DFT results

MoOCl$_{4}$ on unpassivated NiAl(110) (molecular adsorption, coverage 1.08 nm⁻²) was studied in r2SCAN+rVV10 (remark: at best metastable, as a reacted form is lower in r2SCAN+rVV10), where its shortest Mo_ads–Ni_surf bond distance equals 2.61 Å, its shortest Cl_ads–Al_surf bond distance equals 2.25 Å, its shortest O_ads–Al_surf bond distance equals 1.82 Å, its largest Mo-Cl bond length change, adsorbed minus free molecule equals 0.390 Å and its largest Mo-O bond length change, adsorbed minus free molecule equals 0.153 Å.